* TaMoO5 [C2/c]: r²SCAN+U density 6.98 g/cm³, energy above competing phases 58 meV/atom
* triclinic U3N5 [P-1]: r2SCAN meta-GGA density 11.38 g/cm³, energy above competing phases -4 meV/atom, cohesive energy 6.71 eV/atom
* monoclinic Cr2GeTe3 [P21/m]: r²SCAN+rVV10 density 6.23 g/cm³, energy above competing phases 22 meV/atom, cohesive energy 3.53 eV/atom, states at Fermi level 0.23 per eV per atom
* monoclinic AuVSe3 [P21/m]: r²SCAN+rVV10 density 7.02 g/cm³, energy above competing phases 33 meV/atom, cohesive energy 3.89 eV/atom, states at Fermi level 0.17 per eV per atom
* Zn2OTe [P21]: r²SCAN+rVV10 density 5.59 g/cm³, energy above competing phases 80 meV/atom, cohesive energy 3.20 eV/atom
* triclinic CuCoAsO5 [P-1]: r²SCAN+U+rVV10 density 5.89 g/cm³, energy above competing phases 27 meV/atom
* trigonal Sr3Ca2O5 [P-3m1]: r2SCAN meta-GGA density 4.45 g/cm³, energy above competing phases 27 meV/atom, cohesive energy 5.42 eV/atom
* MgFe2Ir4Al [P4/mmm]: r2SCAN meta-GGA density 14.08 g/cm³, cohesive energy 5.88 eV/atom, states at Fermi level 0.153 per eV per atom